DFT results

When Y2BiO2 (space group I4/mmm) (for T = 600 K) is calculated with r2SCAN (remark: metallic, and in good metals electrons carry most of the heat; the lattice part leaves out scattering by electrons, so may be too high), the lattice thermal conductivity (a) is 2.9 W/(m K), the lattice thermal conductivity (b) is 2.9 W/(m K) and the lattice thermal conductivity (c) is 0.53 W/(m K).

We ran r2SCAN on LaAsP4 (space group P2_1/m) (for T = 600 K) and found that its median free path (heat carriers) is 25 nm, its median speed (heat carriers) is 2.5 km/s and its median lifetime (heat carriers) is 8.2 ps.